Calculated properties

crystal	space group	case	functional	remark	result
surface reaction Ir(CH₂CHCH₂)(CO)_ads → Ir(CO)_ads + CH₂CHCH₂_ads over Ir(111)	-	-	harmonic transition-state theory on r²SCAN+rVV10//rev-vdW-DF2	the same calculation in rev-vdW-DF2 missed its lab check on barriers	decadic logarithm of the forward rate coefficient in s⁻¹ at 200 °C 6.3; decadic logarithm of the forward rate coefficient in s⁻¹ at 300 °C 7.3; decadic logarithm of the forward rate coefficient in s⁻¹ at 400 °C 8.1; lg(k_rev/s⁻¹) at 300 °C, site-normalised, unit coverages 9.1
Sc + Tc system (two neutral atoms in free space)	-	lowest electronic state found, relative to the separate atoms	scalar-relativistic LDA	not checked against measurements	two-body interaction energy at 0.25 Å separation 9397.0 eV; two-body interaction energy at 0.3 Å separation 6250.5 eV; two-body interaction energy at 0.35 Å separation 4229.8 eV; two-body interaction energy at 0.4 Å separation 2931.8 eV; two-body interaction energy at 0.45 Å separation 2103.7 eV; two-body interaction energy at 0.5 Å separation 1546.3 eV
O-O dimer formed by self-trapped holes (peroxide, defect charge +2) in an amorphous oxide with cation ratio In:Ga:Zn = 3:1:1	-	on atoms within a few Å of an O site at the top of the valence band, originally bonded to Ga at 1.83 Å, Zn at 2.03 Å, In at 2.10 Å, Fermi level at the conduction band minimum, against the perfect film	HSE06	a learned potential made the glass; not checked against measurements, and a related check on crystals missed; one site in one model	energy of formation for charge state +2 3.03 eV
clean TiN (100) facet	-	reaction [C4H10N]* + MoCl5 → Cl* + [C4H10N]MoCl4 at a full inhibitor layer of butylamine (bound by BuNH2 → C4H10N* + ½ H2; 5.6 per nm²), 1.78 nm² cell	r²SCAN+rVV10	not checked against measurements; from a constrained structure, not a true saddle; the top may be a constrained point on the way into the layer	transition-state energy referenced to the reactants at infinite separation -1.21 eV
Hf₀.₅Zr₀.₅O₂ in the polar orthorhombic Pca2_1 phase	-	(001) film at 0% biaxial strain, one quasi-random Hf16Zr16O64 cell, uniform polarization reversal with oxygen crossing the cation planes, through Pbcm	r²SCAN+rVV10	-	transition-state cell volume normalised by the number of cation sites 32.65 Å3; calculated electronic band gap (at the transition state) 4.70 eV
aqueous [Cu(C2H3O2)(OH)(H2O)3]	-	square pyramidal, doublet, ligand bound by 1 carboxyl O; ligand, in any protonation state: acetate	ωB97M-V/SMD//B3LYP-D4 with 12 explicit outer waters	-	total IAO charge on the outer water molecules -0.08 e
ZrO₂ (polar orthorhombic Pca2₁) doped with La on 6.25% of the cation sublattice and charge-balanced by vacancies on 1.56% of O sites	-	(111) film at 0% biaxial strain, one quasi-random Zr30La2O63 cell	PBEsol	not checked against measurements	calculated electronic band gap (counting any defect levels) 3.39 eV
Ta(CH₃)₂Cl adsorbed on the Al-terminated Al₃Ta(110) surface	-	-	rev-vdW-DF2	this method missed its lab check	formation energy taking Ta(s), CH₄(g), HCl(g) and H₂(g) as the reference states -0.02 eV
InGaZnO₄ in a low-density amorphous state at 4.75 g/cm³	-	Ga atom (bonded to 4 O; 3.88 Å from the defect) at an O vacancy holding one H (charge +1; as H on metal; the missing O was bonded to 2 Ga and 1 Zn; nearest metals Zn at 2.0 Å, Ga at 2.5 Å, Ga at 3.3 Å, In at 3.6 Å and In at 3.7 Å)	r²SCAN	not checked against measurements; a learned potential made the glass; includes a lasting rearrangement of the glass; without the cell's charged background, about 0.2 eV higher per unit of positive charge; with the core hole its sign may differ	initial-state Ga 1s binding energy relative to the average for gallium in the defect-free film 0.18 eV; Ga 1s binding energy shift without final-state effects, relative to the same atom in the absence of the defect 0.02 eV
Cl interstitial in amorphous In-Ga-Zn-O (In:Ga:Zn = 5:1:3)	-	at a site where it rests at charge -1 as a chloride ion, with Cl bonded to Zn at 2.25 Å, In at 2.64 Å, Zn at 2.66 Å, Fermi level at the conduction band minimum, against ½Cl2	HISS	a learned potential made the glass; not checked against measurements; one site in one model	energy of formation for charge state -1 -0.38 eV
cobalt-doped Hf₀.₅Zr₀.₅O₂, monoclinic P21/c polymorph, 6.25% cation-site substitution, 3.12% of O sites vacant as compensation	-	stress-free, one quasi-random Hf15Zr15Co2O62 cell	r²SCAN	not checked against measurements	minimum pseudocubic lattice parameter 5.141 Å; intermediate pseudo-cubic cell parameter 5.183 Å; longest pseudocubic lattice parameter 5.310 Å
TS of the ligand exchange SiCl₄(g) + SiH(CH₃)₃(g) → SiHCl₃(g) + SiCl(CH₃)₃(g)	-	singlet path	ωB97X-D3(BJ)	-	magnitude of ν_imag 210 cm⁻¹; length of the additional Si–Si bond between the two reactants 3.02 Å; Si–Si Mayer bond order (additional bond between the reactants) 0.15; Hirshfeld charge of the first reactant fragment -0.22 e
gaseous Sn(O2CH)⁻	-	triplet, rearranged, anion of: (formato)tin	B2GP-PLYP-D3(BJ)//ωB97X-D3(BJ)	the singlet is spin-contaminated, so the true gap is probably about twice this	relative electronic energy of the singlet (triplet = 0) 0.23 eV
amorphous HfO₂ with 6.7 OH per 100 Å² of surface	-	reaction O-H* + Hf(NEtMe)4 → O-Hf(NEtMe)3* + HNEtMe (Hf(NEtMe)4 = tetrakis(ethylmethylamido)hafnium) at a full inhibitor layer of bis(dimethylamino)dimethylsilane (bound by SiMe2(NMe2)2 + H* → SiC4H12N* + C2H7N; 1.7 per nm²), less one molecule per cell,, 1.19 nm² cell	optB88-vdW//r²SCAN+rVV10	not checked against measurements; crowded by its periodic images; one patch of a glass that a learned potential made; other bonds change too	activation barrier from the adsorbed state 0.16 eV
gaseous Co(CO)2(NO)(OH2)	-	-	PBE0-D3(BJ)	-	d(Co-C), centre to ligand 1.804 Å; d(Co-N), centre to ligand 1.693 Å; d(Co-O), centre to ligand 2.172 Å; IAO atomic charge at the Co center 0.74 e; QTAIM atomic charge q(Co) at the central atom 0.81 e
α-Si₃N₄	-	C in an interstitial position	DD-RSH-CAM	a lower state may be missing; this method missed its lab check	lowest thermodynamically stable charge state -2 e
WSi₂	-	[11̄1] step on the (110) surface, C11b structure, unreconstructed, one layer high, from the vicinal (2 1 -1) surface with terraces 5.9 Å wide, lowest-energy edge termination in PBEsol at midway chemical potentials, whose least coordinated atom is Si with 5 neighbours, stoichiometric	PBEsol	the same calculation in r2SCAN+rVV10 missed its lab check	step formation energy E_step per unit cell along the step 440 meV; ledge energy per unit length 97.3 meV/Å
heavily doped InGaZnO₄ (R3m) in which 1.4×10²¹ titanium atoms per cm³ replace 11.1% of the gallium atoms	-	crystal with Ga and Zn in separate layers, periodic array of neutral dopants, at the undoped r2SCAN lattice, no spin-orbit coupling	HSE06 on r²SCAN geometries	not checked against measurements	ε_F − ε_c for the undoped host with a jellium background at matched electron concentration 1.374 eV
GaAs (F-43m) with Sn on 3.7% of the Ga sites (8.1×10²⁰ cm⁻³)	-	periodic array of neutral dopants, at the undoped r2SCAN lattice, no spin-orbit coupling	r²SCAN	the same calculation in HSE06 missed its lab check; the sampled k-points may miss some valleys	E_F relative to the VB edge 1.663 eV; doping-induced increase in optical bandgap 0.780 eV; optical effective mass of electrons m*_opt 0.208 m_0; bare plasma energy 2.32 eV
GaN	-	antisite N on the Ga sublattice, in its lowest form at each charge	DD-r²SCAN	not checked against measurements	lowest eigenvalue of the elastic dipole tensor in charge state +2, with the Fermi level at the VBM (positive for lattice expansion) -9.4 eV; middle eigenvalue of the elastic dipole tensor, charge state +2, E_F at the valence band maximum (positive for lattice expansion) -3.7 eV; largest eigenvalue of the defect force-dipole tensor at charge +2, with the Fermi level at the valence band edge (positive when the defect expands the lattice) 12.9 eV
H-terminated Si₀.₅Ge₀.₅(100)-(2×1) (one H per dimer atom) after addition of 3.3 HCl per nm²	-	recoil ejection of SiCl3 from the surface, kick along the outward normal to the group SiCl3 as a whole, which has 1 Si-Ge bond to the surface and whose Si lies 1.19 Å below the highest atom, 1.22 nm² cell at 0 K	r²SCAN	not checked against measurements	neutral SiCl₃ removal energy at frozen geometry 2.74 eV
sublimation 1/2 Al2(C4H11N2)2(Me)4(s) → AlC6H17N2(g) (C4H11N2 has SMILES CC(C)(C)N[NH-])	-	molecular crystal, space group Pca21, 4 formula units per primitive cell, hypothetical packing copied from the Ga analogue, an ordered model of a disordered crystal	rev-vdW-DF2	this method missed its lab check on differences between like compounds; this functional's sublimation energies depend on the pseudopotentials	sublimation energy excluding zero-point and thermal contributions 156.7 kJ/mol; latent heat of sublimation at 298 K, estimated by subtracting 2RT from the static energy 151.7 kJ/mol
NH₃* adlayer on Mo–Si-terminated tetragonal MoSi₂(110)	-	1.25 nm² cell	harmonic free energies on rev-vdW-DF2	not checked against measurements; rough, and ignores reactions	equilibrium adlayer density at 200 °C in 10 Pa NH₃ 0.8 per nm²; equilibrium adlayer density at 300 °C in 10 Pa NH₃ 0.0 per nm²; equilibrium adlayer density at 400 °C in 10 Pa NH₃ 0.0 per nm²
C	Fd-3m	Hf on C's site, neutral	HSE06	from a small supercell, whose images affect the defect strongly	d_Hf–C (3 nearest C) 1.86 Å; spring constant along the Hf–C axis for each of the 3 nearest C atoms 39.9 eV/Å²; interatomic distance r(Hf–C) to the 4th closest C atom 2.09 Å; Hf–C stretching force constant for the 4th nearest C atom 18.1 eV/Å²
gas-phase dissociation SiHMe2Cl → SiHMe2 + Cl	-	-	r²SCAN-D4//ωB97X-D3(BJ)	not checked against measurements	BDE(0 K) 4.83 eV
amorphous Si2N2O	-	reaction Si-N + HF → Si-F + H-N of one molecule with one Si-N bond, at one 1.75 Å bond picked as typical, with the attacked Si bonded to 2 O and 2 N, and the leaving N to 3 Si at angles of 131° and 132° to the bond	r²SCAN+rVV10	this method missed its lab check on reaction energies; a learned potential made the glass	product-state energy with the free molecule plus empty glass as the zero of energy (negative = more stable) -0.13 eV
formation of BH₂(NH₂) and SiF(OH)₃ from Si(OH)₃(NHBH₂) and HF in aqueous solution	-	undissociated molecules at 1 mol/L in pure water, no explicit solvent	ωB97M-V/SMD//B3LYP-D4	ωB97M-V favors borates' fluorination far too much, to judge by measurements; the continuum hydrates HF too weakly	ΔG_rxn at 25 °C -91.5 kJ/mol; electronic reaction energy -85.7 kJ/mol
diamond cubic Si	Fd-3m	B on Si's site next to N on Si's site, charge -1, spin 1/2, about C3v symmetry, nucleus: Si with 4 Si at 2.35 to 2.36 Å, 8.13 Å from the atom with the most spin, mean of 3 alike	DD-PBE0 on HSE06 geometries	sensitive to the k-mesh	∫(ρ↑ − ρ↓) dV over the atom's Voronoi cell 0.004 electrons
gas-phase reaction RuCp(dmpd) + H2 → Ru(dmpd)H + CpH	-	dmpd: 2,4-dimethylpentadienyl	transition-state theory on ωB97M(2)//PBE0-D3(BJ)	not checked against measurements; the saddle lies below the separated products; oxidative addition wasn't searched	common logarithm of the pseudo-unimolecular rate constant in s⁻¹ at 200 °C with the co-reactant at 100 Pa -25.7; common logarithm of the pseudo-unimolecular rate constant in s⁻¹ at 300 °C with the co-reactant at 100 Pa -19.5; common logarithm of the pseudo-unimolecular rate constant in s⁻¹ at 400 °C with the co-reactant at 100 Pa -15.1
the gas-phase reaction NbEtCl4 → NbCl4 + Et	-	-	a collision-limit estimate on CCSD(T)//PBE0-D3(BJ)	not checked against measurements	maximum possible log10 k∞ at 200 °C, k∞ in s⁻¹ 2.0; maximum possible log10 k∞ at 300 °C, k∞ in s⁻¹ 5.1; maximum possible log10 k∞ at 400 °C, k∞ in s⁻¹ 7.2
amorphous In-Ga-Zn oxide (In:Ga:Zn = 2:1:2)	-	Zn atom (bonded to 4 O; 2.72 Å from the defect) at an O vacancy (charge +2; the missing O was bonded to 2 In and 2 Zn; nearest metals In at 2.4 Å, Zn at 2.7 Å, In at 2.8 Å, Zn at 3.2 Å and In at 3.6 Å)	HSE06 on r²SCAN geometries	such values missed their lab check; a learned potential made the glass; includes a lasting rearrangement of the glass	⁶⁷Zn NMR quadrupolar coupling parameter C_Q -35.2 MHz
amorphous In-Ga-Zn-O (In:Ga:Zn = 2:2:1)	-	Ga atom (bonded to 4 O; 3.85 Å from the defect) at interstitial H (charge -1; as H on metal; nearest metals In at 1.7 Å, Ga at 2.5 Å, Ga at 2.6 Å, Ga at 3.3 Å and Ga at 3.3 Å)	LAK on r²SCAN geometries	such values missed their lab check; a learned potential made the glass; the structure isn't a minimum in HSE06; usually not the lowest form at this charge	⁷¹Ga quadrupolar coupling constant C_Q 17.1 MHz